hexagonal ReMoO6 (space group P6/mmm), (10-10) in-plane biaxial strain of +1%
functional: PET-MAD-S 1.6 (machine-learned potential)
energy relative to the unstrained structure: 3.870 meV/atom
half-trace of the in-plane stress tensor (compression negative): 4.196 GPa